First-principles data

Task: estimate the DFT-PBEsol result for Co substituting for Si at the coincidence interface of B20 CoSi(001) with TiN(001) (one antisite atom per 0.77 nm², matched at 4:9 surface cells, rotated by 0°, TiN strained by -2.4% and -2.4%) (remark: not checked against measurements; an idealized interface, with no sites tried inside the TiN; the interface was relaxed in a higher electronic state).
Answer: minimum segregation energy over all sites, relative to a substitutional site in bulk CoSi (negative if bound) -1.30 eV